Task: estimate the MS2 result for Sr2SnS3 (C2/c).
Answer: calculated electronic band gap 2.1 eV

Task: estimate the r2SCAN+SOC result for BaZrPt (P4/nmm).
Answer: N(E) within ~0.2 eV of E$_{F}$ 0.948 states/eV per atom